Simulation summary

At the HSE06 + Boltzmann transport with a constant relaxation time level, Sr₂Pd₃P₃ (No. 71) (r2SCAN-optimized geometry with lattice parameters a < b < c) (remark: the same calculation in r2SCAN missed its lab check on Hall coefficients for a constant mean free path; a component's sign depends on the scattering that is assumed; so anisotropic that a polycrystal's value can lie far from the mean) shows an ordinary weak-field Hall coefficient at 295 K (negative if electron-like) (field along a) of -5.49 ×10⁻¹⁰ m³/C, an ordinary weak-field Hall coefficient at 295 K (negative if electron-like) (field along b) of 5.58 ×10⁻¹⁰ m³/C, an ordinary weak-field Hall coefficient at 295 K (negative if electron-like) (field along c) of 0.709 ×10⁻¹⁰ m³/C and an ordinary weak-field Hall coefficient at 295 K (negative if electron-like) (averaged over directions) of 0.269 ×10⁻¹⁰ m³/C.
According to CCSD(T)//ωB97X-D3(BJ), dissociative ionization of gaseous CF₃NF₂ by electron impact to give CF₃ + NF₂⁺ + 2 e⁻ (parent molecule: pentafluoromethylamine) has a thermochemical threshold energy at 0 K of 14.31 eV.